First-principles data

r2SCAN meta-GGA gives ScPt2Be [P4/mmm] a volume of 14.2 Å³/atom.

r2SCAN+U gives monoclinic Li<sub>2</sub>Mn<sub>3</sub>O<sub>6</sub> [C2/m] a largest atomic moment of 3.25 μB, a magnetisation of 0.00 T, a size of the spin polarisation at Fermi level of 0.0 % and a lead of parallel spins over the best other order of -6 meV per magnetic atom.